Computed values

We ran DFT (PBE) on ordered Si0.5Ge0.5 (space group No. 119) (3:3 superlattice) and found that its bulk modulus is 75 GPa.

We ran EAM (force field) on NiAgCu2 (space group No. 123) and found that its bulk modulus is 112 GPa.

When Ni6FePt (space group No. 166) (2:2 superlattice) is calculated with PET-OMat-S (machine-learned potential), the bulk modulus is 194 GPa.

We ran DFT (PBEsol) on ordered InP0.5As0.5 (space group No. 115) and found that its bulk modulus is 60 GPa.